First-principles data

NH2 adsorbate on the (101) surface of α-cristobalite SiO2 bearing 2.4 Me3SiO– and 2.4 OH groups per nm² (0.61 intact molecules per nm²) was studied in r²SCAN+rVV10 (remark: not checked against measurements; one of several forms of this termination; at best metastable, as a reacted form is lower in r2SCAN+rVV10), where its adsorption energy (negative if bound) equals -0.64 eV. Si(100)-(2×1) with one NH2 and one H on each dimer (NH2 all on the same side of the row) and adsorbed MoCl5 (0.85 intact molecules per nm²) was studied in ωB97M-V//r²SCAN+rVV10 (remark: not checked against measurements; partly dissociated, with a bond stretched by over 18%; a bond of the surface opens), where its adsorption energy (negative if bound) equals -2.65 eV. Within r²SCAN+rVV10, InMe3 adsorbed on Si0.5Ge0.5(100), with OH on each dimer's Si and H on its Ge, on alternate sides of the row (0.82 intact molecules per nm²) (remark: not checked against measurements; one random arrangement of the alloy; at best metastable, as a reacted form is lower in r2SCAN+rVV10) is found to have an adsorption energy (negative if bound) of -1.08 eV. Within r²SCAN+rVV10//rev-vdW-DF2, MoO2Cl adsorbed on the Mo(111) surface (remark: the same calculation in rev-vdW-DF2 missed its lab check) is found to have an adsorption energy (negative if bound) of -7.48 eV and a formation energy (against Mo(s), HCl(g), H2O(g) and H2(g)) of -5.54 eV. Within r²SCAN+rVV10, Pt(MeCp)Me3 adsorbed on β-Si3N4(0001) with 6.0 OH and 6.0 NH per nm² (0.67 intact molecules per nm²) (remark: not checked against measurements; the surface is metastable, as it has a lower form) is found to have an adsorption energy (negative if bound) of -0.65 eV. SiH3OC(CH3)(CHC(CH3)(O)) adsorbed on Rh(111) was studied in r²SCAN+rVV10//rev-vdW-DF2 (remark: the same calculation in rev-vdW-DF2 missed its lab check; a lower, chelated state may have been missed; some starts fell apart, so it may be short-lived; the slab's lower magnetic state isn't used), where its adsorption energy (negative if bound) equals -2.32 eV and its formation energy (against CH4(g), H2O(g), SiH4(g) and H2(g)) equals 3.51 eV. C2H4 adsorption on fluorinated monoclinic HfO2(001), bridging F coverage 7.6 nm⁻² (0.95 intact molecules per nm²) was studied in ωB97M-V//r²SCAN+rVV10 (remark: not checked against measurements; one of several forms of this termination; the surface is metastable, as it has a lower form), where its adsorption energy (negative if bound) equals -0.68 eV. Within rev-vdW-DF2, NH3 adsorbed on TiN(111) terminated by a complete F layer on the sites of the next N layer (1.08 intact molecules per nm²) (remark: not checked against measurements; an idealized termination) is found to have an adsorption energy (negative if bound) of -0.12 eV. Within r²SCAN+rVV10//rev-vdW-DF2, CH2CNH on Al-terminated RuAl(100) (remark: the same calculation in rev-vdW-DF2 missed its lab check) is found to have an adsorption energy (negative if bound) of -2.43 eV and a formation energy (against CH4(g), NH3(g) and H2(g)) of 2.34 eV. H2S adsorbed on amorphous Al2O3 with 7.2 OH per nm² (coverage 0.90 per nm², intact) was studied in rev-vdW-DF2//r²SCAN+rVV10 (remark: not checked against measurements; one small patch, and a learned potential made the glass; the surface is metastable, as it has a lower form), where its adsorption energy (negative if bound) equals -0.59 eV. Si2H6 adsorbed on the PF3-precovered Si-terminated CoSi2(111) surface (1.8 PF3/nm²) (1.12 nm² of surface per periodic cell) was studied in r²SCAN+rVV10//rev-vdW-DF2 (remark: the same calculation in rev-vdW-DF2 missed its lab check on clean surfaces), where its adsorption energy (negative if bound) equals -0.40 eV and its change in adsorption energy from the clean surface (positive if weaker) equals -0.07 eV. adsorbed SiH4 on the clean (001) surface of C54-TiSi2 (0.64 intact molecules per nm²) was studied in RPA@PBEsol//r²SCAN+rVV10 (remark: not checked against measurements; the thin slab distorts; the surface is metastable, as it has a lower form), where its adsorption energy (negative if bound) equals -0.58 eV. Within rev-vdW-DF2//r²SCAN+rVV10, C2H4 over fluorinated β-Ga2O3(010) bearing F at 2.9 nm⁻² in terminal and 8.7 nm⁻² in bridging sites (0.73 intact molecules per nm²) (remark: not checked against measurements; the surface is metastable, as it has a lower form; a bond of the surface opens) is found to have an adsorption energy (negative if bound) of -0.66 eV. H2 adsorbed on the Ir(111) surface was studied in r²SCAN+rVV10//rev-vdW-DF2 (remark: the same calculation in rev-vdW-DF2 missed its lab check), where its adsorption energy (negative if bound) equals -0.06 eV. Within rev-vdW-DF2//r²SCAN+rVV10, benzotriazole adsorbed on a free monolayer of MoS2 (0.72 intact molecules per nm²) (remark: not checked against measurements) is found to have an adsorption energy (negative if bound) of -0.60 eV. Within r²SCAN+rVV10, pyridine adsorbed on hydroxylated monoclinic ZrO2(-111), with 4.5 bridging OH per nm² (0.75 intact molecules per nm²) (remark: not checked against measurements) is found to have an adsorption energy (negative if bound) of -1.19 eV. AlCl3/chlorinated rutile-TiO2(110) (Cl_t 2.6 nm⁻², Cl_br 2.6 nm⁻²) (0.87 intact molecules per nm²) was studied in r²SCAN+rVV10 (remark: not checked against measurements; depends on the slab's thickness; counts from the monomer, though the vapour can be largely dimers), where its adsorption energy (negative if bound) equals -1.77 eV.